According to PW91, the cobalt silver antimonide Co$_{3}$Ag$_{3}$Sb$_{2}$ (P4mm) has an electronic density of states near the Fermi level (within about 0.2 eV) of 1.008 states/eV per atom, a near-E$_{F}$ spin polarization of -48.90 % and a largest atomic spin magnetic moment of 1.477 Bohr magnetons. At the revPBE level, intermetallic Ta$_{6}$GaPb (Pm$\bar{3}$) shows an electronic density of states near the Fermi level (within about 0.2 eV) of 1.388 states/eV per atom.